DFT results

Within TASK, O-deficient site (V_O) with added S close to the a-SiO<sub>2</sub>/a-InGaZnO<sub>4</sub> interface (depth in a-InGaZnO<sub>4</sub> = 0.8 Å, relative to interface 1) (remark: one site in one model; a metastable level in HSE06; the same calculation in HSE06 missed its lab check) is found to have a transition level above valence band of amorphous InGaZnO4 (+2/+1) of 1.21 eV.
an O vacancy with added NH near the a-Al<sub>2</sub>O<sub>3</sub>/a-InGaZnO<sub>4</sub> interface (depth in a-Al<sub>2</sub>O<sub>3</sub> = 0.4 Å, relative to interface 2) was studied in HISS (remark: one site in one model; a metastable level in HSE06; the passivant doesn't stay bonded at the defect; includes a wider rearrangement of the stack; an unsure charge correction; the same calculation in HSE06 missed its lab check), where its transition level above valence band of amorphous InGaZnO4 (+3/+2) equals 3.19 eV.